| crystal | symmetry | system | method | result |
|---|---|---|---|---|
| hexagonal Ti3Y2B2 | #194 | - | DFT (r2SCAN) | magnetic moment 0.00 μB per atom |
| tetragonal CuLu2O4 | #139 | - | r2SCAN+U | shear modulus 63 GPa; Young's modulus 168 GPa |
| Na4AlNH4 | Cmc21 | - | r2SCAN+rVV10 | density 1.77 g/cm³; energy above competing phases 37 meV/atom; cohesive energy 2.78 eV/atom |
| trigonal AgPtC | #147 | - | DFT (r2SCAN) | formation energy 0.15 eV per atom |
| hexagonal Sn2ZnAu2Cu2Ni2Ba | #187 | - | DFT (r2SCAN) | formation energy -0.11 eV per atom |
| orthorhombic BeMg2O3 | #36 | - | DFT (r2SCAN) | density 3.35 g/cm³; energy above competing phases 76 meV/atom; cohesive energy 5.52 eV/atom |
| orthorhombic BeSrRb2H6 | #26 | - | DFT (r2SCAN) | formation energy -0.39 eV per atom |
| monoclinic W2O5 | #8 | - | r2SCAN+U | largest atomic moment 1.22 μB; magnetisation 0.00 T; lead of parallel spins over the best other order -27 meV per magnetic atom |
| orthorhombic AlMn4Ti3H | #47 | double counting: fixed, bands: r2scan, kelvin: 600 | r2SCAN+DMFT at 600 K with a fixed double counting, paramagnetic | paramagnet's gap by DMFT 0.0 eV; paramagnet's largest lasting local moment along one axis by DMFT 0.67 μB; largest instantaneous local moment along one axis by DMFT 1.99 μB |
| tetragonal CdCa2O3 | #139 | - | G0W0 from HSE06 | least direct gap by G0W0 from HSE06 4.57 eV; excess of the least direct gap over the band gap by G0W0 from HSE06 0.79 eV |
| monoclinic NiSi2Se5F | #12 | - | r2SCAN+rVV10 | volume 22.9 Å³ per atom |
| kesterite ZnCu2SiS4 | - | - | DFT (r2SCAN) | shear modulus 39 GPa; Young's modulus 101 GPa |